Calculated properties

formula	symmetry	case	functional	remark	result	experiment
MgPdPtAu	Pmmm	-	r²SCAN	-	Au quadrupolar coupling constant CQ (absolute value) 154 MHz; highest zero-field quadrupole resonance frequency of the Au nuclei 82.9 MHz	-
Ca2AuGe2	C2/m	-	r²SCAN	-	gold electric field gradient (Vzz) 29.7 ×10²¹ V/m²; EFG asymmetry parameter η at the Au site 0.15; Au quadrupolar coupling constant CQ (absolute value) 393 MHz; highest zero-field quadrupole resonance frequency of the Au nuclei 197 MHz	-
Sr6Al7O16F	I-42d	Fe on Al's site, site 16e at 0.02 0.73 0.39	r2SCAN with HSE06 band edges	-	ε(2+/+) − Ev 0.48 eV; Ec − ε(0/-) 0.52 eV	-
monazite-type PbCrO4	-	using the r²SCAN-relaxed structure	G₀W₀@HSE06	-	calculated direct band gap 3.55 eV	band gap = 2.3 eV
Ca2MgWN4	Pmn21	-	r²SCAN	-	electron polaron effective mass 2.3 m_e	-
Sc2IrSi	Amm2	193Ir Mössbauer spectroscopy	r²SCAN	-	Ir quadrupole splitting -3.56 mm/s; iridium electric field gradient (Vzz) -21.1 ×10²¹ V/m²; EFG asymmetry parameter η at the Ir site 0.76	-
Mg4CdS5	P3m1	electrons	HSE06+SOC	-	S (600 K, doping 1e+18 cm⁻³) -414 μV/K; S (600 K, doping 1e+19 cm⁻³) -217 μV/K; S (600 K, doping 1e+20 cm⁻³) -49 μV/K	-
Ni3O(OH)4	P-3m1	-	r2SCAN+U+rVV10	-	Curie-Weiss temperature θCW -103 K	-
Mn2Co2IrPtGa2	P-4m2	-	r²SCAN	-	iridium electric field gradient (Vzz) -0.81 ×10²¹ V/m²; EFG asymmetry parameter η at the Ir site 0.00	-
SrCa3Hf4O12	Pm	N_O, 2c site at fractional coordinates (0.69, 0.31, 0.66), growth optimized for forming this defect	r2SCAN with HSE06 band edges	further charges may be stable	formation energy at the VBM for charge state +1 0.61 eV	-
PrAuBi2	P4/nmm	-	r2SCAN+rVV10	-	gold electric field gradient (Vzz) -3.34 ×10²¹ V/m²; EFG asymmetry parameter η at the Au site 0.00; Au quadrupolar coupling constant CQ (absolute value) 44.1 MHz; highest zero-field quadrupole resonance frequency of the Au nuclei 22.1 MHz	-
PtSTe/SnS bilayer	-	-	r2SCAN+rVV10	-	interfacial dipole 0.009 eV	-
CaBi2Se4	R-3m	n-type carriers	r2SCAN+SOC	The undoped crystal's own electrons and holes change the coefficient by 10 μV/K or more up to 10¹⁸ per cm³ at 600 K and up to 10¹⁹ at 900 K, and the second set's often at heavier doping and lower temperature too. Those values hang on the gap, and on giving electrons and holes the same relaxation time. r2SCAN usually makes a gap too narrow. HSE06 gives these bands a gap of 0.58 eV	maximum PF/τ at 300 K with a Seebeck coefficient of at least 100 μV/K in magnitude 2.0 ×10¹⁰ W/(m K² s); maximum PF/τ at 900 K with a Seebeck coefficient of at least 100 μV/K in magnitude 10 ×10¹⁰ W/(m K² s)	-
CdZn4Te4Se	Imm2	-	r2SCAN+rVV10	-	rms atomic displacement of cadmium per Cartesian direction at 0 K 0.047 angstrom; rms atomic displacement of zinc per Cartesian direction at 0 K 0.050 angstrom; rms atomic displacement of tellurium per Cartesian direction at 0 K 0.040 angstrom; rms atomic displacement of selenium per Cartesian direction at 0 K 0.044 angstrom	-
SrTa4O11	P6_322	p-type transport	HSE06+SOC	-	max. power factor/τ (T = 600 K) 17 ×10¹⁰ W/(m K² s)	-
BiMnIn2S6	P2_1/m	-	r2SCAN+rVV10	-	isochoric heat capacity CV at T = 50 K 73 J/(mol K); isochoric heat capacity CV at T = 100 K 143 J/(mol K); isochoric heat capacity CV at T = 200 K 209 J/(mol K); isochoric heat capacity CV at T = 298 K 229 J/(mol K); isochoric heat capacity CV at T = 600 K 244 J/(mol K); isochoric heat capacity CV at T = 1000 K 248 J/(mol K)	-
CaCoO(AsO4)	P2_12_12_1	-	r2SCAN+U	-	⟨q_Bader⟩(Ca) 1.66 e; ⟨q_Bader⟩(Co) 1.73 e; ⟨q_Bader⟩(As) 2.80 e; ⟨q_Bader⟩(O) -1.24 e	-
La2IrPt3Si4	P-4m2	-	r²SCAN	-	Ir quadrupolar coupling constant CQ (absolute value) 344 MHz; highest zero-field quadrupole resonance frequency of the Ir nuclei 172 MHz	-
Mg2B2O5	P-1	Ge on B's site, site 2i at 0.16 0.12 0.83	r2SCAN with HSE06 band edges	further charges may be stable	classical barrier ΔEb for non-radiative hole capture in the 0 charge state 0.40 eV	-
Sr3Pt2Sb3	Cmcm	-	r2SCAN+rVV10	-	platinum electric field gradient (Vzz) 12.7 ×10²¹ V/m²; EFG asymmetry parameter η at the Pt site 0.24	-
Pt5InSb	P4/mmm	-	r²SCAN	-	bandwidth of hyperbolic dispersion 0.00 eV	-
La2MnPt6B	R-3m	-	r2SCAN+SOC	-	orbital moment μL of La for spins parallel to the a axis -0.004 Bohr magnetons; orbital moment μL of Mn for spins parallel to the a axis 0.037 Bohr magnetons	-
VSeBr	C2/m	-	r2SCAN+SOC	-	μ_orb of Se (spins ∥ b) 0.010 Bohr magnetons; orbital moment per Se atom for M ∥ [0.02 0 1] 0.006 Bohr magnetons	-
Ba2Sr2Bi2S	I4/mmm	-	HSE06+SOC	-	intrinsic thermopower at 600 K with a scattering rate proportional to the density of states -345 μV/K; intrinsic thermopower at 900 K with a scattering rate proportional to the density of states -228 μV/K	-
La3CuO2S3	Pnma	on the r2SCAN structure	G₀W₀@r2SCAN	-	calculated direct band gap 2.06 eV	-
CuNb13O33	C2/m	Va_O, site multiplicity 4, Wyckoff letter i, coordinates 0.2, 0, 0.53	r2SCAN with HSE06 band edges	further charges may be stable; By its imaginary polar vibration the perfect crystal would distort at 0 K, and these numbers are for the undistorted form	ε(+/0) − Ev 1.97 eV	-
ZnSnAs2(100)/GaSb(100) interface, coincidence cell 2	-	-	r2SCAN+rVV10	not checked against measurements	VBO (ZnSnAs2 relative to GaSb) -0.33 eV; CBO (ZnSnAs2 relative to GaSb) -0.35 eV	-
ScVO4	Cmcm	Mo_V, growth conditions most conducive to defect formation	r2SCAN with HSE06 band edges	further charges may be stable	defect formation energy with EF halfway between the VBM and CBM -0.62 eV	-
Cu2Ga2Se3S	C2	-	r²SCAN	-	rms atomic displacement of copper per Cartesian direction at 0 K 0.053 angstrom; rms atomic displacement of gallium per Cartesian direction at 0 K 0.043 angstrom; rms atomic displacement of selenium per Cartesian direction at 0 K 0.041 angstrom; rms atomic displacement of sulfur per Cartesian direction at 0 K 0.049 angstrom	-
ScInO3	R-3	Sc_i	r2SCAN with HSE06 band edges	further charges may be stable	ε(2+/+) − Ev 3.99 eV; Ec − ε(2+/+) 0.89 eV	-
Zr2Ag3Au2	Cmmm	197Au Mössbauer spectroscopy	r²SCAN	-	Au quadrupole splitting 2.16 mm/s; gold electric field gradient (Vzz) 20.2 ×10²¹ V/m²; EFG asymmetry parameter η at the Au site 0.18	-
KH3F4	R-3c	p-type transport	HSE06+SOC	The holes are so heavy that they may hop rather than move in bands, which the calculation assumes	S (600 K, doping 1e+18 cm⁻³) 946 μV/K; S (600 K, doping 1e+19 cm⁻³) 747 μV/K; S (600 K, doping 1e+20 cm⁻³) 549 μV/K; S (600 K, doping 1e+21 cm⁻³) 351 μV/K	-